Computed values

GeS (P2$_1$/m, No. 11) by r2SCAN+rVV10 -> Pugh's ratio B/G 1.19, longitudinal wave velocity 3.82 km/s, shear sound velocity 2.41 km/s, v$_m$ 2.65 km/s, θ$_{Debye}$ 283 K, minimum lattice thermal conductivity 0.62 W/mK
LaYIrO6 (P-31c) by r2SCAN -> separation of the two highest valence bands in the VBM spin channel 0.00 eV
Ba$_2$Co(SeO$_3$)$_2$Cl$_2$ (Pnnm, No. 58) by r2SCAN+U -> absolute value of eQV_zz/h at the cobalt nucleus 83.2 MHz, position of the highest-frequency peak in the cobalt NQR spectrum 16.1 MHz, V$_{zz}$ at the Se nucleus -35.1 ×10²¹ V/m², selenium electric field gradient (EFG) asymmetry parameter 0.13, V$_{zz}$ at the Cl nucleus 6.01 ×10²¹ V/m², chlorine electric field gradient (EFG) asymmetry parameter 0.66
Hf$_2$BCl$_2$ (R$\bar{3}$m, No. 166) by r2SCAN+rVV10 -> CIELAB lightness L* 63, colour parameter a* -2, CIELAB b* (+ yellow, − blue) 21, C*$_{ab}$ 21
NaTlHgS$_2$ (C2/m, No. 12) by r2SCAN+rVV10 -> electron effective mass along the b axis 0.20 mₑ, electron effective mass perpendicular to the bc plane 0.36 mₑ, m$_e$* along c 1.2 mₑ
Rh$_3$Bi$_2$As (Cmc2$_1$, No. 36) by r2SCAN -> nearest-neighbour bond length d(Rh–As) 2.42 Å, nearest-neighbour bond length d(Rh–Bi) 2.73 Å
K3Ca2BiO6 (C2/m) by HSE06 -> calculated minimum direct band gap 3.47 eV, calculated band gap including spin-orbit coupling 3.37 eV, calculated minimum direct band gap with spin-orbit coupling 3.48 eV
MgAu$_2$F$_{12}$ (P$\bar{4}$m2, No. 115) by r2SCAN+rVV10 shifted to the HSE06 gap -> energy at which direct absorption first reaches 1 per micrometre 3.64 eV, calculated blueshift of the absorption onset from the bandgap 0.12 eV, energy at which direct absorption first reaches 10 per micrometre 3.88 eV, direct optical absorption coefficient α at λ = 589 nm 0.00 per μm, η$_{max}$ of an ideal 0.5 μm thick solar cell (direct transitions only) 0.8 %
Sr$_{16}$Mn$_8$O$_{29}$ (P1, No. 1) by r2SCAN+U -> stiffness coefficient c$_{24}$ 4.5 GPa, stiffness coefficient c$_{25}$ 0.8 GPa, stiffness coefficient c$_{26}$ -6.5 GPa, stiffness coefficient c$_{34}$ 4.0 GPa, stiffness coefficient c$_{35}$ 1.6 GPa, stiffness coefficient c$_{36}$ -1.8 GPa
RhSnF$_6$ (P$\bar{1}$, No. 2) by r2SCAN -> density-of-states mass of conduction electrons 2.6 mₑ, CB effective density of states at room temperature 1e+20 cm⁻³, separation between the lowest conduction band and the next one of the same spin 2.75 eV, opposite-spin CB edge relative to the overall CB minimum 0.48 eV, hole effective mass 5.2 mₑ, DOS effective mass m*$_{DOS}$ (holes) 3.5 mₑ
SeF (P1) by r2SCAN+rVV10 -> density-of-states mass of conduction electrons 2.3 mₑ, CB effective density of states at room temperature 8.9e+19 cm⁻³, energy separation between the two lowest conduction bands 0.34 eV, hole effective mass 1.7 mₑ, DOS effective mass m*$_{DOS}$ (holes) 3.6 mₑ, 300 K effective density of valence-band states N$_V$ 1.7e+20 cm⁻³
BaMnSe2 (P21/c) by r2SCAN+rVV10 -> hole effective mass along b 5.4 mₑ, c-axis hole effective mass 6.7 mₑ, m$_h$* normal to the bc plane 46 mₑ
V3AsN (Cmcm) by r2SCAN -> incompressibility 159 GPa
Ta$_3$SBr$_6$Cl (P3m1, No. 156) by r2SCAN+rVV10 -> density-of-states mass of conduction electrons 5.8 mₑ, CB effective density of states at room temperature 3.5e+20 cm⁻³, energy separation between the two lowest conduction bands 0.95 eV, hole effective mass 7.2 mₑ, DOS effective mass m*$_{DOS}$ (holes) 10 mₑ, 300 K effective density of valence-band states N$_V$ 8e+20 cm⁻³
Sc$_6$ON$_2$ (C2/m, No. 12) by r2SCAN -> number of electrons in occupied 3d states per Sc atom 1.7, Sc 3d-band center vs. E$_F$ (occupied states) -1.92 eV, number of electrons in occupied 2p states per O atom 5.0, O 2p-band center vs. E$_F$ (occupied states) -6.72 eV, number of electrons in occupied 2p states per N atom 4.2, N 2p-band center vs. E$_F$ (occupied states) -4.39 eV
Mg3RhBi (Pm) by r2SCAN -> reflectivity for light of wavelength 450 nm 53 %, reflectivity for light of wavelength 550 nm 55 %, reflectivity for light of wavelength 633 nm 58 %, reflectivity for light of wavelength 650 nm 58 %